First-principles data

formula, space group, case, theory, remark, result
CuAu-I ordered InGaAs2, P-4m2, "Si on In's site, In and Ga in alternate (001) planes (the real alloy is mostly random), charge +1, atom: As with 1 Si at 2.41 Å, 2 Ga at 2.55 Å and 1 In at 2.67 Å, 2.4 Å from the defect", PBEsol ΔSCF on r2SCAN geometries, such values missed their lab check; one k-point can split like atoms by about 0.3 eV, core-level As 3d binding-energy shift (relative to the perfect crystal) 0.55 eV
Al₂O₃/As-terminated In₀.₅Ga₀.₅As(001), -, "As atom (bonded to 1 As at 2.52 Å, 1 Ga at 2.53 Å and 1 In at 2.63 Å; 1.0 Å into the In0.5Ga0.5As from the interface) in a stack", r2SCAN ΔSCF on HSE06 geometries, atoms' shifts narrowly missed their lab check; one small model of the interface; the alloy is an ordered stand-in, core-level As 3d binding-energy shift (relative to the mean line inside the In0.5Ga0.5As) 0.27 eV
AsGa, -, "point defect Nᵢ, charge -1, atom: As with 1 N at 1.84 Å and 3 Ga at 2.37 to 2.69 Å, 1.8 Å from the defect", HSE06 ΔSCF on r2SCAN geometries, such values missed their lab check; one k-point can split like atoms by about 0.3 eV, core-level As 3d binding-energy shift (relative to the perfect crystal) -0.84 eV
alpha-quartz O₂Si, P3₂21, "Ga_{Si}–As_{Si}, charge 0, atom: As with 4 O at 1.65 to 1.70 Å, part of the defect", HSE06 ΔSCF on r2SCAN geometries, such values missed their lab check, core-level As 3d binding-energy shift (relative to As on Si's site at charge +1) -1.37 eV